* methyl-terminated amorphous SiO2 with residual OH (2.8 Si-CH3 and 1.4 OH per nm²), a model of SiOCH, reaction Ru(tmm)(CO)3 → Ru(tmm)(CO)2* + CO (Ru(tmm)(CO)3 = tricarbonyl(trimethylenemethane)ruthenium) at a full inhibitor layer of octylphosphonic acid (bound by OctPO3H2 + OH* → PC8H18O3* + H2O; 0.7 per nm²), simulation cell cross-section 1.45 nm²: optB88-vdW//r2SCAN+rVV10 (remark: not checked against measurements; a spectator ligand has slipped on or left its metal; from a constrained structure, not a true saddle; one patch of a glass that a learned potential made; the constraint may raise the top; the slab may have a lower form; the true top may be higher) apparent activation energy relative to the separated reactants 1.43 eV, ΔE‡ (from the adsorbed state) 2.31 eV, TS energy on the inhibited surface relative to that on the uninhibited surface, each at its best site 0.48 eV